Simulation summary

Within HSE06 ΔSCF on r2SCAN geometries, an In atom (with a share of the trapped electrons; neighbours O at 2.14, 2.21, 2.23 and 2.29 Å; nearest metal Zn at 2.57 Å; 1.68 Å from the defect) at an O vacancy (charge 0; the missing O was bonded to 3 In and 1 Zn; nearest metals In at 1.7 Å, Zn at 2.0 Å, In at 2.5 Å, In at 2.9 Å and In at 2.9 Å) in low-density a-InGaZnO4 model with ρ = 5.53 g·cm⁻³ (remark: not checked against measurements; a learned potential made the glass) is found to have a XPS chemical shift ΔEb of the In 3d level relative to its mean in the defect-free film of -0.72 eV.